r2SCAN gives Ag2SiP2 (I-42d) an average volume per atom of 18 Å^3/atom.
r2SCAN+rVV10 predicts that Mg3Cd5Se16 (P1) (temperature: 300) has a lattice thermal conductivity along [001] at 300 K obtained by solving the BTE with r2SCAN force constants of 1.53 W m⁻¹ K⁻¹.
r2SCAN predicts that orthorhombic In<sub>4</sub>Ge<sub>4</sub>O<sub>13</sub>F (Imm2) (ISPIN = 1) has a volumetric mass density of 6.79 g cm⁻³, a cohesive energy (E<sub>coh</sub>) of 4.65 eV per atom and a N(E<sub>F</sub>) of 0.072 per eV per atom.
AMSET without the carriers' screening of phonons (r2SCAN's bands fitted to HSE06's, with spin-orbit coupling) gives Ba2AuBi (Fm-3m) an AMSET electron drift mobility at T = 300 K of 367 cm²/(V s), a maximum n-type power factor at 300 K (AMSET) of 52.5 μW/(cm K²), an n-type Seebeck coefficient S (10¹⁹ cm⁻³, 300 K, AMSET) of -274 μV K⁻¹, a maximum n-type thermoelectric figure of merit at 300 K for an assumed κ<sub>L</sub> of 0.88, an electron drift mobility along the second-best axis at T = 300 K from AMSET of 367 cm²/(V s) and a polar optical phonon scattering rate of electrons in the pure crystal at 300 K of 30.5 per ps.
r2SCAN+rVV10 gives hexagonal NF<sub>3</sub> (P6<sub>3</sub>) a volumetric mass density of 2.18 g cm⁻³, an energy relative to competing phases of -486 meV atom⁻¹ and a cohesive energy (E<sub>coh</sub>) of 2.40 eV per atom.
r2SCAN predicts that La5Ru4P4O6 (I4/mmm) has a formation energy from the elements of -2.4 eV per atom.
r2SCAN gives trigonal Ba<sub>3</sub>Sc<sub>2</sub>IrO<sub>9</sub> (P-3m1) a volumetric mass density of 6.41 g cm⁻³, an energy relative to competing phases of 39 meV atom⁻¹ and a cohesive energy (E<sub>coh</sub>) of 5.95 eV per atom.
r2SCAN+rVV10 gives orthorhombic Fe<sub>2</sub>RuTe<sub>3</sub>Se<sub>3</sub> (Pmn2<sub>1</sub>) a formation energy from the elements of -0.3 eV per atom.
r2SCAN+rVV10 gives monoclinic K<sub>4</sub>Pr<sub>2</sub>Se<sub>3</sub>S<sub>4</sub> (P2) (remark: 4f levels left out) a theoretical Kane parameter E<sub>p</sub> for the transition across the lowest direct bandgap of 0.30 eV.
optB86b-vdW gives α-GeSe (Pnma) a volumetric mass density of 5.32 g cm⁻³ and an energy relative to competing phases of 16 meV atom⁻¹. Experimentally, it has a density of 5.52 g/cm³ (orthorhombic).
r2SCAN gives the (110) surface of TaW2Si5 (P4/mmm) a surface energy of 1.9 J/m².
r2SCAN predicts that rhombohedral BaC<sub>6</sub>Te (R3c) has a formation energy from the elements of 1.0 eV per atom.